r2SCAN meta-GGA gives HfMoN (P4/nmm, no. 129) an elongation of the equilibrium crystal shape of 1, a flatness of the Wulff construction of 1.37, a surface area fraction of the dominant form on the equilibrium crystal shape of 56 %, a Wulff-averaged surface energy of 1.93 J/m2, a formation energy of a 5-nanometer particle of -1.041 eV per atom and a sphericity Ψ of the equilibrium particle shape of 0.81.
r2SCAN meta-GGA predicts that the (111) surface of Ta6NbW3 (P4/mmm) has a surface energy of 2.94 J/m2.
r2SCAN meta-GGA gives HfFe3 (P63/mmc) a maximum local magnetic moment of 2.64 μ_B, a saturation magnetic polarisation J_s of 1.27 T, a magnitude of the spin polarization at the Fermi level of 2 % and an E(lowest non-FM order) − E(FM) of 80 meV per magnetic atom.
r²SCAN+rVV10 gives the (100) facet of Cd5OS4 (I-4m2, no. 119) (atoms: as cut) a VBM depth below vacuum (semi-local functional) of 5.48 eV and a χ (semilocal DFT) of 4.33 eV.